Crystal; Space group; System; Theory; Remark; Result
wurtzite GaN; P63mc; interstitial Au, charge +2, spin 1/2, about Cs symmetry, nucleus: Ga with 4 N at 1.95 to 1.98 Å, 2.75 Å from the atom with the most spin; r2SCAN on HSE06 geometries; the sign means little, as η is near 1; CQ(⁶⁹Ga) 8.67 MHz
β-Ga2O3; C2/m, No. 12; S-vacancy pair (S_O–Va_O), charge +1, spin 1/2, on the O site with 3 Ga at a mean 1.91 Å and the O site with 3 Ga at a mean 1.91 Å, about C1 symmetry, nucleus: Ga with 3 O at 1.85 to 1.89 Å, with the most spin; r2SCAN on HSE06 geometries; this charge is never the stable one; "CQ(⁶⁹Ga) 16.1 MHz; integrated spin magnetization in the atom's Voronoi volume 0.386 electrons"